* B2 TiCo (Pm-3m, #221): GGA-PBE spin polarisation near the Fermi level 41.93 %, energy relative to the P-6m2 structure -371.7 meV/atom
* Fe2Co3Ag3 (P4mm), +0.75% uniaxial strain along [001]: GGA-PBE (remark: doubtful) spin polarisation near the Fermi level -51.33 %